Computed values

[HSE06] Sr2MnO3F(100) in #129, 5.7 Å slab (remark: not the ground state): magnetization M = 0.6 μB/atom
[r2SCAN] ZrTaNb4N6 in #156, neutral Ta-on-Zr antisite, 48-atom supercell: average outward movement of the atoms coordinating the defect site = -0.046 Å, maximum host-atom displacement Δr_max = 0.046 Å
[PET-OMat-S (machine-learned potential)] CdSn4Se5 in #139: G_H = 19.10 GPa, modulus of elasticity (Hill average) = 50.05 GPa, elastic tensor component C11 = 71.83 GPa, elastic tensor component C12 = 44.39 GPa, elastic tensor component C13 = 13.97 GPa, elastic tensor component C33 = 107.4 GPa
[TPSS] Ga6PAs4Sb in Pmm2, neutral Ga vacancy (site 4 of 6), 24-atom cell, from the pure elements (remark: doubtful: it includes the strain energy of another functional's geometry): energy of formation = 2.8 eV
[PBEsol] HfZrTiS6, Cl substituting for S (next to 2 Hf and 1 Zr) in a sheet, 8.33% Cl (remark: doubtful): E_vac − E_F = 5.4 eV
[MACE-MPA-0 (machine-learned potential)] Ti6WO12 in #148 (remark: without LO-TO splitting): highest optical phonon frequency at Γ = 547 1/cm
[r2SCAN] Sc6SiS5(010) in #12, 11.0 Å slab: E_vac − E_F = 2.9 eV
[PBEsol] TiNi7 in P-6m2, neutral He interstitial, 24-atom cell: DOS within ~0.4 eV of E_F = 1.371 states/eV per atom, spin polarization ratio near the Fermi energy = -14.94 %, largest single-site spin moment (m_max) = 0.264 Bohr magnetons
[SevenNet-l3i5 (machine-learned potential)] ScTiAg4 in #123: G_H = 19.81 GPa, modulus of elasticity (Hill average) = 55.78 GPa, elastic tensor component C11 = 107.5 GPa, elastic tensor component C12 = 104.7 GPa, elastic tensor component C13 = 89.11 GPa, elastic tensor component C33 = 130.0 GPa
[r2SCAN+SOC] Ta3NbV in #12: DOS within ~0.2 eV of E_F = 1.390 states/eV per atom
[r2SCAN] Hf3Rh2CuGaAl2 in #8, Ge replacing Al, 1 in every 6 substituted (remark: doubtful: the average over energy may be far from the value at the Fermi level itself, and can even change the other way): DOS within ~0.4 eV of E_F = 0.320 states/eV per atom
[r2SCAN] Ca3Ag2Zn in Cmmm: DOS within ~0.4 eV of E_F = 0.682 states/eV per atom